{"formula": "Sn₂GeSi₃N₈", "sg": "R3m", "case": "In(Sn) center (6-fold site), 1 in 4", "xc": "DFT-HSE06", "calculated widest DOS gap near the Fermi level E_F [eV]": 2.001, "calculated gap between the highest occupied and lowest unoccupied levels [eV]": 0.000, "net spin magnetic moment per cell [μ_B]": 1, "largest local magnetic moment (spin contribution) [μ_B]": 0.163}
{"formula": "In₂Si₂O₇", "sg": "Fd3̄m", "case": "Li(Si) center, 1 in 8", "xc": "DFT-HSE06", "remark": "doubtful: the cell isn't fully relaxed", "calculated widest DOS gap near the Fermi level E_F [eV]": 2.109, "calculated gap between the highest occupied and lowest unoccupied levels [eV]": 0.000, "net spin magnetic moment per cell [μ_B]": 3, "largest local magnetic moment (spin contribution) [μ_B]": 0.525}